Formula; Symmetry; Method; Result
orthorhombic TiBa2Ge2; Ibam, #72; r²SCAN; theoretical energy gap 0.00 eV
tetragonal KRbO; P4/nmm, #129; r2SCAN+rVV10; enthalpy of formation -1.15 eV atom⁻¹